crystal; system; functional; remark; result
wurtzite GaN with 16.7% Y on the cation sublattice; biaxially strained (+3%) (0001) film, single Ga40Y8N48 SQS, coherent polarization reversal through the layered hexagonal phase; r2SCAN+rVV10; not checked against measurements; "polarisation switching barrier 321.4 meV per formula unit; ΔE(reversed − initial), same dopant site occupancy 0.2 meV per formula unit"
wurtzite GaN doped with Hf (12.5% of cation sites), charge-compensated by cation vacancies (4.17% of cation sites); zero stress, one Ga40Hf6N48 SQS supercell, coherent switching path through the planar layered-hexagonal structure; r2SCAN+rVV10; not checked against measurements; "polarisation switching barrier 308.5 meV per formula unit; ΔE(reversed − initial), same dopant site occupancy 0.1 meV per formula unit; spontaneous polarization Ps (half the switched charge along c) 121.4 μC/cm2"
polar Pca2₁ Hf0.5Zr0.5O2 with cation-site fractions of 3.12% Lu and 3.12% Ta; zero external stress, single Hf15Zr15LuTaO64 SQS cell, concerted ferroelectric switching via tetragonal geometry; r2SCAN; not checked against measurements; "polarisation switching barrier 58.7 meV per formula unit; ΔE(reversed − initial), same dopant site occupancy -0.6 meV per formula unit; spontaneous polarization Ps (half the switched charge along c) 51.7 μC/cm2"
ZrO2:Sn (Pca2₁, Sn on 6.25% of cation sites); zero stress, one Zr30Sn2O64 SQS supercell, best unconstrained minimum-energy path found for switching 32 f.u.; LDA; "not checked against measurements; the saddle is unconfirmed"; polarisation switching barrier 33.0 meV per formula unit
polar o-ZrO2 with 3.12% of the cations replaced by Mg and 1.56% of the O sites left vacant as compensation; ε = 0% (biaxial), (111) film, Zr31MgO63 SQS supercell, uniform P reversal, oxygen moving across the cation planes via a Pbcm structure; HSE06 on r2SCAN+rVV10 geometries; not checked against measurements; polarisation switching barrier 156.7 meV per formula unit
wurtzite GaN with 16.7% La on the cation sublattice; biaxially strained (+2%) (0001) film, single Ga40La8N48 SQS, coherent polarization reversal through the layered hexagonal phase; r2SCAN; not checked against measurements; "polarisation switching barrier 385.9 meV per formula unit; ΔE(reversed − initial), same dopant site occupancy 6.6 meV per formula unit; spontaneous polarization Ps (half the switched charge along c) 112.0 μC/cm2"
Pca2₁ ZrO2 with 6.25% Al on cation sites and 3.12% F on anion sites; zero external stress, single Zr30Al2O62F2 SQS cell, concerted ferroelectric switching via tetragonal geometry; HSE06 on r2SCAN+rVV10 geometries; not checked against measurements; polarisation switching barrier 42.6 meV per formula unit
polar orthorhombic (Pca21) HfO2 with Y on 3.12% of the cation sites, Sc on 3.12% of the cation sites and compensating vacancies on 1.56% of the O sites; stress-free, one quasi-random Hf30YScO63 cell, uniform polarization reversal with oxygen crossing the cation planes, through Pbcm; HSE06 on r2SCAN+rVV10 geometries; not checked against measurements; polarisation switching barrier 194.1 meV per formula unit